First-principles data

crystal, method, energy relative to the initial configuration [eV]
"Si: silicon with 4 C added, structure 4e3e0c", PBEsol, 1.20